Task: estimate the DFT-r2SCAN result for the neutral tungsten vacancy (V$_{\mathrm{W}}$) in Ta$_3$W$_2$Fe (P4/mmm) (24-atom host supercell, chemical potentials taken from the elemental phases).
Answer: formation energy 3.06 eV